First-principles data

At the HSE06 level, MgZr3 in Fmmm shows an average volume per atom of 22.5 Å3/atom.